Computed values

| compound | system | theory | remark | length of the new Cl-Si bond in the product [Å] | Al-Si distance in the product between the atoms that were meant to bond [Å] |
|---|---|---|---|---|---|
| otherwise clean Si0.5Ge0.5(001)-(2×1) coherently strained to Si (−2.0% strain) | reaction AlCl2* → AlCl* + Cl* (decomposition of an adsorbed fragment; the group's Cl moves to a surface Si atom that is two bonds from its site, and its Al atom bonds to a surface Si atom that is bonded to its site) at the two atoms of one dimer (Si-AlCl2 and Si-Cl), A = 2.36 nm² per surface cell | r2SCAN+rVV10 | one random arrangement of the alloy; the surface rearranged as it relaxed | 2.12 | 3.02 |